Rb<sub>2</sub>BeMnS<sub>4</sub> [Fddd] / HSE06 / calculated band-gap energy: 1.47 eV